DFT results

Task: estimate the r2SCAN meta-GGA result for delta-Ni2Al3 (space group P-3m1).
Answer: mean coefficient of linear thermal expansion at 1000 K 11.2 10⁻⁶/K and mean coefficient of linear thermal expansion at 1300 K 11.3 10⁻⁶/K

Q: What does HSE06 hybrid DFT give for K3VO2(SO4)2 (space group P21)?
A: The high-frequency relative permittivity is 2.28, the refractive index is 1.51, the Δn is 0.039, the reflectance in the transparent region below the gap is 0.041 and the α_el is 18.4 Å³ per formula unit.

Task: estimate the r2SCAN with spin–orbit coupling result for La6BO6N3 (space group Cmcm) (remark: The undoped crystal's own electrons and holes change the coefficient by 10 μV/K or more up to 10¹⁸ per cm³ at 900 K, and the second set's often at heavier doping and lower temperature too. Those values hang on the gap, and on giving electrons and holes the same relaxation time. r2SCAN usually makes a gap too narrow. HSE06 gives these bands a gap of 2.02 eV).
Answer: intrinsic electron or hole concentration at 900 K 4.5e+16 per cm³

Task: estimate the r2SCAN meta-GGA result for SrMgSbF (space group P4/nmm) (at a temperature of 300 K).
Answer: size of cubic forces relative to harmonic forces in per cent for classical thermal motion 20, Γ_4ph as a percentage of Γ_total for heat-carrying phonons 9 and percent of lattice heat conduction due to interband phonon tunneling 4

Q: What does r2SCAN with spin–orbit coupling give for hole carriers in copper magnesium selenide (Cu2MgSe2) (space group R-3m) (remark: The undoped crystal's own electrons and holes change the coefficient by 10 μV/K or more up to 10¹⁸ per cm³ at 600 K and up to 10¹⁹ at 900 K, and the second set's often at heavier doping and lower temperature too. Those values, of which some even have their sign reversed, hang on the gap, and on giving electrons and holes the same relaxation time. r2SCAN usually makes a gap too narrow. HSE06 gives these bands a gap of 1.27 eV)?
A: The maximum PF/τ at room temperature is 26 ×10¹⁰ W/(m K² s), the maximum PF/τ at 600 K is 69 ×10¹⁰ W/(m K² s) and the maximum PF/τ at 900 K is 96 ×10¹⁰ W/(m K² s).

Q: What does HSE06 with spin–orbit coupling give for hole carriers in SnNS (space group P2_1/c)?
A: The Seebeck coefficient α for a doping density of 1e+18/cm³ at 600 K is 611 uV/K, the Seebeck coefficient α for a doping density of 1e+19/cm³ at 600 K is 413 uV/K, the Seebeck coefficient α for a doping density of 1e+20/cm³ at 600 K is 218 uV/K and the Seebeck coefficient α for a doping density of 1e+21/cm³ at 600 K is 61 uV/K.

Q: What does PBEsol+U give for indium rhodium sulfide (InRh5S8) (space group F-43m) (remark: signs depend on the cell's orientation)?
A: The e14 coefficient is -0.13 C/m².

Q: What does r2SCAN+rVV10 give for alpha-GeS?
A: The rms displacement u_rms of Ge along [100] at T = 298 K is 0.118 Å, the rms displacement of Ge along the b axis at 298 K is 0.104 Å, the r.m.s. amplitude of thermal vibration of Ge along the c-axis at T = 298 K is 0.125 Å, the rms displacement u_rms of S along [100] at T = 298 K is 0.114 Å, the rms displacement of S along the b axis at 298 K is 0.097 Å and the r.m.s. amplitude of thermal vibration of S along the c-axis at T = 298 K is 0.121 Å.

Q: What does r2SCAN meta-GGA give for barium copper gallium fluoride (Ba2Cu2GaF12) (space group P-1) (at a temperature of 300 K)?
A: The single-grain lattice thermal conductivity κ_l (a axis, 100 nm grain) is 1.6 W/mK, the κ_L along b in a single 100 nm grain is 1.4 W/mK and the κ_L ∥ c (within one 100 nm grain) is 1.4 W/mK.

Q: What does r2SCAN meta-GGA give for yttrium nickel aluminum germanide (YNiAl4Ge2) (space group R-3m)?
A: The electrical resistivity at 300 K is 15.0 micro-ohm cm.

Task: estimate the HSE06 hybrid DFT result for electrons in the conduction band of TbRuAsO (space group P4/nmm).
Answer: Seebeck coefficient α for a doping density of 1e+18/cm³ at room temperature 2 uV/K, Seebeck coefficient α for a doping density of 1e+19/cm³ at room temperature 2 uV/K, Seebeck coefficient α for a doping density of 1e+20/cm³ at room temperature 3 uV/K and Seebeck coefficient α for a doping density of 1e+21/cm³ at room temperature 3 uV/K

Task: estimate the r2SCAN meta-GGA result for strontium zinc hafnium sulfide (Sr2ZnHfS5) (space group Cmc2_1).
Answer: high-frequency relative permittivity 5.73, lattice contribution to the static dielectric constant 15.9, refractive index 2.39, Δn 0.213, reflectance in the transparent region below the gap 0.169 and α_el 30.0 Å³ per formula unit